Computed values

Ag₂ZnSiSe₄ (I4̄, tetragonal) by r2SCAN (remark: without LO-TO splitting) -> maximum zone-center phonon frequency (no LO-TO splitting) 394 1/cm
Mn₄TlAl (Cmmm, orthorhombic) by PBEsol -> average volume per atom 12.8 Å3/atom
Mg₂Pd₃Sn (C2/m, monoclinic) by r2SCAN -> average volume per atom 16.4 Å3/atom
YIn₃GaN₅ (R3m, rhombohedral) by PBEsol (remark: doubtful: the gap is so narrow that the bands may be inverted) -> directionally averaged hole effective mass (harmonic mean) 0.427 m_e
CdO (R3m), +1% uniaxial strain along [0001] by r2SCAN -> lowest zone-center optical phonon frequency (negative if imaginary) 44.25 1/cm
Hf₃Pb (Pm3̄m, cubic) by PBEsol -> average volume per atom 21.5 Å3/atom
3R-MoSe2 (R3m), -3% uniaxial strain along [11-20] by rVV10 -> average volume per atom 21.0 Å3/atom
Rb₃PSe₄ (I4̄3m, cubic) by PBEsol -> E_form -0.82 eV atom⁻¹